We ran HSE06 on ZnHgSSe (Cc) (remark: doubtful: it includes the strain energy of another functional's geometry) and found that its energy of mixing from Hg2SSe and Zn2SSe in the I-42d structure is 6.012 meV/atom.